amorphous SiO2 with 4.1 OH per nm², etch step (*O)2Si(OH)2 + HCOOH(g) → (*O)Si(OCHO)(OH)2 + *OH (HCOOH breaking the Si-O back bond; once the site has reacted with 1 H2O), at the Si that starts bonded to O at 1.61, O at 1.63, O at 1.63 and O at 1.63 Å, whose 1.63 Å bond breaks, 1.45 nm² cell
functional: r²SCAN+rVV10
remark: one patch of a glass that a learned potential made; one site of one small amorphous model; the surface is metastable, as it has a lower form; charges from the smooth valence density
Bader charge of the reacting Si atom at the transition state: 3.24 e
Bader charge of the reacting H atom at the transition state: 0.69 e

a-Si3N4 with an areal density of 4.3 per nm² for NH2 and 4.3 per nm² for NH, reaction [C5H7O2]* + TiCl4 → Cl* + [C5H7O2]TiCl3 at a full inhibitor layer of acetylacetone (enol) (bound by Hacac + NH2* → C5H7O2* + NH3; 3.4 per nm²), 1.16 nm² of surface per supercell
functional: r²SCAN+rVV10
remark: one patch of a glass that a learned potential made; the slab has a lower form
Bader charge of the reacting Si atom at the transition state: 3.03 e
Bader charge of the reacting O atom at the transition state: -1.19 e
Bader charge of the reacting Ti atom at the transition state: 2.12 e
Bader charge of the reacting Cl atom at the transition state: -0.67 e